| crystal | space group | theory | remark | mean electronic relative permittivity | long-wavelength refractive index (mean over directions) |
|---|---|---|---|---|---|
| CsBiSeS | Cm, no. 8 | DFT (PBEsol) | doubtful | 8.570 | 2.928 |
| BaSrBiInS$_{5}$ | Cmc2$_{1}$, no. 36 | DFT (PBEsol) | - | 7.341 | 2.709 |